First-principles data

r2SCAN with HSE06 band edges predicts that Al_Zn in ZnBe2S3 (Fdd2) (remark: further charges may be stable) has a charge-state transition level (1+/1-) referenced to the VBM of 3.76 eV and a charge-state transition level (1+/1-) under the CBM of 0.34 eV.

HSE06 hybrid DFT gives Pt2SnO6 (C2/m) a calculated band gap energy E_g of the free-standing monolayer of 3.51 eV.

r2SCAN meta-GGA predicts that a random alloy of Ba(FexIr1−x)2P2 (x = 0.25) (I4/mmm) has a cell volume per atom of 19.6 Å^3/atom.

r2SCAN meta-GGA predicts that a (221) slab of Ta4CN3 (Pm-3m) (top layer Ta2N2, then Ta2CN) has a work function Φ of 4.72 eV.

r2SCAN with HSE06 band edges gives v_Ba in Ba2Si (dibarium silicide) (Pnma) (site 4c at 0.02 0.25 0.17) (remark: further charges may be stable) a charge-state transition level (2+/0) referenced to the VBM of 0.00 eV, a charge-state transition level (2+/0) under the CBM of 0.30 eV, a charge-state transition level (0/1-) referenced to the VBM of 0.01 eV, a charge-state transition level (0/1-) under the CBM of 0.30 eV, a charge-state transition level (1-/2-) referenced to the VBM of 0.02 eV and a charge-state transition level (1-/2-) under the CBM of 0.28 eV.

r2SCAN meta-GGA predicts that a (112) slab of NbGa2Al (I-4m2) (top layer NbGa2Al, then NbGa2Al) has a γ_surf of 1.56 J/m².

r2SCAN meta-GGA predicts that a Ge_Si-Ge_Si pair in α-quartz silica (P3221) (remark: Ge_Si–Ge_Si(-2) has rearranged away from the named sites; some electrons of Ge_Si–Ge_Si(-2) may be the host's own; the host may rearrange around Ge_Si–Ge_Si(-2)) has a binding energy E_b (Ge_Si (q = -1) + Ge_Si (q = -1) → (Ge_Si-Ge_Si) (q = -2), > 0 is attractive) of 0.28 eV.

HSE06 hybrid DFT gives a random alloy of HfS0.481Se1.519 (P-3m1) an energy of the lowest conduction band at M above the valence-band top of 1.45 eV and a separation between the VBM and the conduction-band edge close to wave vector (0, 0.29, 0.26) of 1.67 eV.

r2SCAN meta-GGA predicts that neutral v_Sr in Sr2CrN3 (P-1) (site 2i at 0.34 0.56 0.3, Sr-rich) has an energy of formation with atoms fixed at their unrelaxed positions of 4.64 eV and a net moment change of 2 μB.

PBE0 gives Ga on Hf's site next to Y on Zr's site in HfZrO4 (Pc) (an ordered alloy) (remark: the host may rearrange around Ga_Hf–Y_Zr(+1)) a charge-state transition level (1+/0) referenced to the VBM of 0.88 eV.

r2SCAN meta-GGA gives a random alloy of GdxHo1−xTaO4 (x = 0.75) (P2/c) an average first-neighbour Gd–O interatomic distance of 2.40 Å and an average first-neighbour Ho–O interatomic distance of 2.37 Å.

r2SCAN+rVV10 predicts that a (100) slab of Ba2SbTeSe5 (Cmc21) (top layer Ba2SbTeSe5, then Ba2SbTeSe5) has a work function Φ of 4.25 eV.

r2SCAN meta-GGA gives the (100) surface of Ca4IrGa3 (Pmm2) (ending in Ca2Ga2 over Ca2IrGa) a work function Φ of 3.08 eV.

r2SCAN meta-GGA predicts that the (010) surface of Ba2Ru7O18 (P-1) (ending in RuO2 over O, from the bulk band edges) has an electron affinity of 5.59 eV.

r2SCAN with HSE06 band edges gives F_O in Ag6Mo10O33 (P-1) (site 2i at 0.11 0.67 0.02) (remark: further charges may be stable) a no. of unpaired e⁻ (charge +1) of 0.00 and a no. of unpaired e⁻ (charge 0) of 1.

r2SCAN meta-GGA gives a (10-11) slab of Sc3Rh4Zn (R-3m) (top layer a half layer of Zn, then Rh) a work function Φ of 3.79 eV.

r2SCAN meta-GGA predicts that a (103) slab of Y2FeCoSi2 (P-4m2) (top layer Si, then Y, Fe (out of YFe) and Si) has a work function Φ of 3.32 eV.

r2SCAN with HSE06 band edges predicts that v_As in CdGa4As4S (R3m) (site 3a at 0 0 0.05, in the growth that favours it most) (remark: further charges may be stable) has a defect formation energy at mid-gap of 2.20 eV.

r2SCAN meta-GGA gives a (210) slab of NbPtGe (Pnma) (top layer Ge, then Nb) an isotropic surface stress f (tensile positive) of 3.2 N/m.

r2SCAN meta-GGA gives a (132) slab of Cd4BeS5 (I-4) (top layer S, then Cd4BeS3, from the bulk band edges) an IP of 6.37 eV.

r2SCAN with HSE06 band edges gives N_Si in CaSiN2 (calcium silicon nitride) (Pbca) (site 8c at 0.23 0.52 0.81, in the growth that favours it most) (remark: further charges may be stable) a formation energy (charge +1, Fermi level at VBM) of 5.75 eV, a formation energy (charge 0, Fermi level at VBM) of 7.64 eV, a formation energy (charge -1, Fermi level at VBM) of 9.38 eV, a formation energy (charge -2, Fermi level at VBM) of 11.98 eV and a formation energy (charge -3, Fermi level at VBM) of 15.02 eV.

r2SCAN+rVV10 with HSE06 band edges gives v_Se in Ga2Se5 (C2/m) (site 4i at 0.41 0 0.12) (remark: By its imaginary polar vibration the perfect crystal would distort at 0 K, and these numbers are for the undistorted form) a no. of unpaired e⁻ (charge +1) of 1, a no. of unpaired e⁻ (charge 0) of 0.00, a no. of unpaired e⁻ (charge -1) of 1 and a no. of unpaired e⁻ (charge -2) of 0.00.

r2SCAN with HSE06 band edges predicts that Cr on Si's site in zinc-blende GeSi (F-43m) (remark: further charges may be stable) has a ZPL energy for hole capture by the -1 charge state of 0.69 eV, a Franck-Condon shift d_FC for capture of a hole by a center of charge -1 of 0.13 eV, a ⟨ħω⟩ (h⁺ capture, initial q = -1) of 27 meV, a lower-bound Huang-Rhys factor for capture of a hole by the defect with charge -1 of 4.6, a classical barrier for nonradiative hole capture in charge state -1 of 0.63 eV and a vertical emission energy for radiative hole capture by the -1 state of 0.56 eV.

r2SCAN with HSE06 band edges predicts that F_S in LaPS (Pnma) (site 4c at 0.01 0.25 0.31, in the growth that favours it most) (remark: further charges may be stable) has a formation energy (charge +1, Fermi level at VBM) of 0.05 eV.